Computed values

As₂Te₃ [C2/m, No. 12], nanosheet, number of layers: 1 by PBE+D3(BJ) → theoretical electronic band gap 0.6 eV [measured: bulk As2Te3 (C2/m): band gap = 1.0 eV (298 K)]
NiSi, thin film exposing the (100) face, ~8 Å thick, outermost Si replaced by Ge by PBE → electron work function 4.7 eV
KCrAs₂S₇ [C2, No. 5] by PBEsol → E_f -0.4 eV atom⁻¹
PbSb2O6-type CaSb2O6 [P-31m], N substituting for O, 4.17% N by LDA → total spin moment per cell 1 μ_B, highest spin magnetic moment among all atomic sites 0.756 μ_B
NbNiSi(110) [F4̄3m, No. 216], 4.0 Å slab by PBE → DOS within ~0.2 eV of EF 1.224 states/eV per atom
Ge₅Si₃ [P3m1, No. 156], substitutional P impurity at the Si site (P_Si) (site 3 of 3), 1/12 substitution by PBEsol (remark: doubtful: it includes the strain energy of another functional's geometry) → substitution energy E_sub 0.4 eV
WMo₃SSe₇ [P3m1, No. 156], substitutional Bi impurity at the Se site (Bi_Se) (site 1 of 7), 1/21 substitution by vdW-DF-cx (remark: doubtful: it includes the strain energy of another functional's geometry) → substitution energy E_sub 2.2 eV
B1 CaTe(001), 9.4 Å slab by PET-OMAD-S (machine-learned potential) → surface energy per unit area 0.3 J/m^2